DFT results

1. chalcopyrite CuBSe₂, As-for-Se substitution: r²SCAN, against HSE06's band edges dopant acceptor ionization energy EA − EV 0.80 eV, min(ET − EV, EC − ET) for the deepest defect level 0.80 eV
2. PbSnP4N8 in Pc, Si on P's site: r²SCAN+rVV10, against HSE06's band edges dopant acceptor ionization energy EA − EV 0.44 eV, min(ET − EV, EC − ET) for the deepest defect level 0.44 eV